DFT results

Task: estimate the r2SCAN+rVV10//rev-vdW-DF2 result for the elementary step cyclo[C(CH3)CCCHCH(O)]* → cyclo[C(CH2)CCCHCH(O)]* + H* on the Ir(100) surface (remark: the same calculation in rev-vdW-DF2 missed its lab check).
Answer: activation energy from the adsorbed reactant 0.72 eV

Q: What does r2SCAN+rVV10//rev-vdW-DF2 give for CH3CHC* → CH2CHC* + H* on the Al-terminated Ni2Al3(10-11) surface (remark: the same calculation in rev-vdW-DF2 missed its lab check)?
A: The activation energy from the adsorbed reactant is 1.12 eV.

Task: estimate the r2SCAN+rVV10//rev-vdW-DF2 result for the reaction CH2CH* → C2H2* + H* on Al-terminated D023-ZrAl3(110) (remark: the same calculation in rev-vdW-DF2 missed its lab check).
Answer: activation energy from the adsorbed reactant 0.95 eV

Task: estimate the RPBE//rev-vdW-DF2 result for the splitting of surface-bound Ta(CH3)2(NH2)Cl2 into surface-bound Ta(CH3)(NH2)Cl2 and CH3 on the nitrogen-terminated (10-11) face of the epsilon phase of TaN (remark: a bond is so stretched that an adsorbate may be little more than its pieces).
Answer: activation energy from the adsorbed reactant 0.20 eV

Q: What does RPBE//rev-vdW-DF2 give for the reaction Ni(iPr-dad)2* → Ni(CH3CH(CH3)NCHCHNC(CH3)CH3)(iPr-dad)* + H* on Ni(111) (iPr-dad: 1,4-diisopropyl-1,4-diazabutadiene) (remark: the barrier may be far too high, as the path may not begin at the reactant's lowest pose; the reactant is unbound in this method, so this means little)?
A: The activation energy from the adsorbed reactant is 0.92 eV.

Q: What does rev-vdW-DF2 give for the reaction Ni(Me-amd)2* → Ni(CH3NC(CH3)NCH2)(Me-amd)* + H* on Al/Ni-terminated NiAl(110) precovered with 7.3 CH3 per nm² (1.64 nm² cell, Me-amd: N,N'-dimethylacetamidinate) (remark: this method missed its lab check on clean surfaces' barriers; the surface itself rearranges; a bond is so stretched that an adsorbate may be little more than its pieces; the layer rearranges into a higher form than its reference, and a lower one may exist; the barrier may be far too high, as the path may not begin at the reactant's lowest pose)?
A: The activation energy from the adsorbed reactant is 1.54 eV.

Task: estimate the rev-vdW-DF2 result for the reaction cyclo[CH(SiI3)CHCHCHCH]* → (Cp)* + SiI3* on Si-terminated hexagonal MoSi2(10-11) (remark: this method missed its lab check).
Answer: activation energy from the adsorbed reactant 1.17 eV and transition-state level on the energy profile, with the gas-phase reactant as zero -0.45 eV

Q: What does RPBE//rev-vdW-DF2 give for the reaction cyclo[C(CH3)(SiH)CHCHCHCH]* → cyclo[C(CH3)(Si)CHCHCHCH]* + H* on Si-terminated HfSi(210) (axes b < c < a)?
A: The activation energy from the adsorbed reactant is 0.64 eV.

Q: What does rev-vdW-DF2 give for the Si2Cl6* → 2SiCl3* step on Si-terminated TaSi2(10-12) + 7.9 Cl/nm² (1.53 nm² surface supercell) (remark: this method missed its lab check on clean surfaces' barriers; the surface itself rearranges; the layer rearranges into a lower form than its reference; an adsorbed state may be short-lived; the barrier may be too high, as the path starts above the reactants' lowest state; counts from the reactant's rearranged layer; the top may be too high, as its layer is in a higher form than the reactant's; may include a further rebuilding of the surface; DFT didn't follow the whole path)?
A: The activation energy from the adsorbed reactant is 2.65 eV.

Q: What does optB88-vdW//rev-vdW-DF2 give for the O-transfer step from adsorbed CH3NC(CH3)NCH2O to the Cu(111) surface, CH3NC(CH3)NCH2O* → CH3NC(CH3)NCH2* + O* (remark: the same calculation in rev-vdW-DF2 missed its lab check)?
A: The activation energy from the adsorbed reactant is 0.94 eV.

Task: estimate the rev-vdW-DF2 result for the H-transfer step from adsorbed CH2CCH2 to the Co(0001) surface, CH2CCH2* → CH2CCH* + H* (remark: this method missed its lab check; the program warned about an electronic state; the saddle is mainly another motion than the bond's breaking).
Answer: activation energy from the adsorbed reactant 0.24 eV

Q: What does optB88-vdW//rev-vdW-DF2 give for the elementary step HCl* → Cl* + H* on the Si-terminated PtSi(011) surface in the b < a < c axis setting, bearing 7.6 pre-adsorbed Pt per nm² (1.58 nm² surface supercell) (remark: the same calculation in rev-vdW-DF2 missed its lab check on clean surfaces' barriers; an adsorbed state may be short-lived; the layer has a lower arrangement that the search missed; the saddle has no imaginary mode on a rigid slab)?
A: The activation energy from the adsorbed reactant is 0.00 eV.

Q: What does r2SCAN+rVV10//rev-vdW-DF2 give for the reaction EtCpH* → (EtCp)* + H* on Si-terminated NiSi2(111) precovered with 13.0 Si per nm² (1.15 nm² cell, EtCpH: 1-ethylcyclopentadiene) (remark: the same calculation in rev-vdW-DF2 missed its lab check on clean surfaces' barriers; the surface itself rearranges; the barrier may be too high, as the path starts above the reactants' lowest state)?
A: The activation energy from the adsorbed reactant is 1.53 eV.

Task: estimate the rev-vdW-DF2 result for the dissociation of adsorbed CHC into adsorbed C2 and H on Al/Rh-terminated RhAl(110) with 15.8 preadsorbed Al atoms per nm² (1.01 nm² surface supercell) (remark: this method missed its lab check on clean surfaces' barriers; the surface itself rearranges; an adsorbed state may be short-lived).
Answer: activation energy from the adsorbed reactant 1.55 eV

Task: estimate the optB88-vdW//rev-vdW-DF2 result for H2O* → OH* + H* on Ru(10-15) precovered with 2.2 tmm nm⁻² (1.35 nm² cell, tmm: trimethylenemethane) (remark: the same calculation in rev-vdW-DF2 missed its lab check on clean surfaces' barriers; the layer rearranges into a lower form than its reference; the layer has a lower arrangement that the search missed; counts from the reactant's rearranged layer; the search may have missed a lower arrangement of the layer).
Answer: activation energy from the adsorbed reactant 0.67 eV

Q: What does optB88-vdW//rev-vdW-DF2 give for the reaction Ni(CH2CHCH)* → Ni* + CH2CHCH* on Ni/Si-terminated NiSi(010) (axes b < a < c) (remark: the same calculation in rev-vdW-DF2 missed its lab check)?
A: The activation energy from the adsorbed reactant is 0.78 eV.

Task: estimate the r2SCAN+rVV10//rev-vdW-DF2 result for the surface reaction MoO2Cl2_ads → MoO2Cl_ads + Cl_ads on Mo(110) with 14.3 × 10¹⁴ cm⁻² of preadsorbed Al (1.12 nm² surface supercell) (remark: the same calculation in rev-vdW-DF2 missed its lab check on clean surfaces' barriers; it may split as it lands).
Answer: activation energy from the adsorbed reactant 0.77 eV

Q: What does RPBE//rev-vdW-DF2 give for the reaction Rh(EtCp)(cod)* → Rh(EtCp)* + cod* on Rh(211) (cod: 1,5-cyclooctadiene) (remark: an adsorbate's ring lies on the surface, and has nearly left its metal; the barrier may be far too high, as the path may not begin at the reactant's lowest pose; DFT didn't follow the whole path; the reactant is unbound in this method, so this means little)?
A: The activation energy from the adsorbed reactant is 0.39 eV.

Task: estimate the r2SCAN+rVV10//rev-vdW-DF2 result for the reaction MoI4* → MoI3* + I* on Si-terminated Mo3Si(110) precovered with 14.8 H per nm² (1.35 nm² cell) (remark: the same calculation in rev-vdW-DF2 missed its lab check on clean surfaces' barriers; the layer rearranges into a higher form than its reference, and a lower one may exist; an adsorbed state may be short-lived).
Answer: activation energy from the adsorbed reactant 0.62 eV

Task: estimate the r2SCAN+rVV10//rev-vdW-DF2 result for the reaction SiH3N(CH3)2* → N(CH3)2* + SiH3* on Si-terminated MnP-type RhSi(011) (axes b < a < c) precovered with 3.8 N(CH3)2 per nm² (1.58 nm² cell) (remark: the same calculation in rev-vdW-DF2 missed its lab check on clean surfaces' barriers; an adsorbed state may be short-lived; it may split as it lands; the layer rearranges into a higher form than its reference, and a lower one may exist; only an estimate, as no saddle converged).
Answer: activation energy from the adsorbed reactant 0.09 eV

Q: What does RPBE//rev-vdW-DF2 give for the SiH2I2* → SiHI2* + H* step on CoSi2(111) with Si termination and 3.4 EtCp per nm² preadsorbed (1.49 nm² surface supercell) (remark: the layer has a lower arrangement that the search missed; the barrier may be too low, as DFT didn't follow the whole path; the reactant is unbound in this method, so this means little)?
A: The activation energy from the adsorbed reactant is 2.29 eV.

Q: What does RPBE//rev-vdW-DF2 give for HCHO* → HCO* + H* on the Si/Ti-terminated C54-TiSi2(131) surface (lattice parameters a < b < c)?
A: The activation energy from the adsorbed reactant is 0.99 eV and the transition-state level on the energy profile, with the gas-phase reactant as zero is -0.67 eV.

Task: estimate the rev-vdW-DF2 result for the H-transfer step from adsorbed CH3CH(CH3)O to the Pt(111) surface, CH3CH(CH3)O* → CH3C(CH3)O* + H* (remark: this method missed its lab check).
Answer: activation energy from the adsorbed reactant 0.22 eV

Task: estimate the optB88-vdW//rev-vdW-DF2 result for CH3CHCH2* dissociating to CH3CCH2* + H* on Al/Cu-terminated θ-CuAl2(101) (remark: the same calculation in rev-vdW-DF2 missed its lab check).
Answer: activation energy from the adsorbed reactant 1.20 eV and transition-state level on the energy profile, with the gas-phase reactant as zero 0.73 eV

Q: What does r2SCAN+rVV10//rev-vdW-DF2 give for the surface reaction HfI(ads) → Hf(ads) + I(ads) on Hf/N-terminated HfN(100) (remark: the same calculation in rev-vdW-DF2 missed its lab check)?
A: The activation energy from the adsorbed reactant is 0.49 eV.

Task: estimate the optB88-vdW//rev-vdW-DF2 result for the reaction Ti(CH3CH(CH3)O)3* → TiO(CH3CH(CH3)O)2* + CH3CHCH3* on N/Ti-terminated TiN(100) (remark: the same calculation in rev-vdW-DF2 missed its lab check).
Answer: activation energy from the adsorbed reactant 0.83 eV

Q: What does optB88-vdW//rev-vdW-DF2 give for the reaction NiCl2* → NiCl* + Cl* on Ni-terminated δ-Ni2Si(100) (axes b < a < c) precovered with 7.6 CH3 per nm² (1.05 nm² cell) (remark: the same calculation in rev-vdW-DF2 missed its lab check on clean surfaces' barriers; the saddle has no imaginary mode on a rigid slab; the layer rearranges into a higher form than its reference, and a lower one may exist; the search may have missed a lower arrangement of the layer)?
A: The activation energy from the adsorbed reactant is 0.35 eV, the transition-state level on the energy profile, with the gas-phase reactant as zero is -1.14 eV and the difference in gas-referenced transition-state energy between the covered and clean surfaces (covered − clean) is 2.40 eV.

Q: What does RPBE//rev-vdW-DF2 give for the surface reaction Al(CH3CH(CH2)CH3)Cl2(ads) → AlCl2(ads) + CH3CH(CH2)CH3(ads) on RuAl(110), Al/Ru-terminated?
A: The activation energy from the adsorbed reactant is 0.45 eV and the transition-state level on the energy profile, with the gas-phase reactant as zero is -0.52 eV.